{"formula": "Ti4C2O", "sg": "C2/m, no. 12", "xc": "r²SCAN", "CIE 1976 lightness": 74, "CIE 1976 a* coordinate": 4, "color parameter b*": 8, "metric chroma C*_ab": 9}
{"formula": "Ag6Zn", "sg": "R-3m, no. 166", "xc": "r²SCAN", "CIE 1976 lightness": 98, "CIE 1976 a* coordinate": -1, "color parameter b*": 2, "metric chroma C*_ab": 2}
{"formula": "FeCoGa2", "sg": "I4/mmm, no. 139", "xc": "r²SCAN", "CIE 1976 lightness": 75, "CIE 1976 a* coordinate": 2, "color parameter b*": 3, "metric chroma C*_ab": 4}
{"formula": "Sc6GeP2Te3", "sg": "C2/m, no. 12", "xc": "r²SCAN", "CIE 1976 lightness": 67, "CIE 1976 a* coordinate": 3, "color parameter b*": 2, "metric chroma C*_ab": 4}
{"formula": "La2Al2Ge3", "sg": "C2/m", "xc": "r²SCAN", "CIE 1976 lightness": 74, "CIE 1976 a* coordinate": 1, "color parameter b*": -2, "metric chroma C*_ab": 2}
{"formula": "Hf2Al", "sg": "I4/mcm, no. 140", "xc": "r²SCAN", "CIE 1976 lightness": 75, "CIE 1976 a* coordinate": -5, "color parameter b*": -1, "metric chroma C*_ab": 5}
{"formula": "VGe2", "sg": "I4/mmm", "xc": "r²SCAN", "CIE 1976 lightness": 79, "CIE 1976 a* coordinate": -3, "color parameter b*": 1, "metric chroma C*_ab": 4}
{"formula": "Ba2RhAuGa", "sg": "P4/nmm", "xc": "r²SCAN", "CIE 1976 lightness": 76, "CIE 1976 a* coordinate": 0.00, "color parameter b*": 12, "metric chroma C*_ab": 12}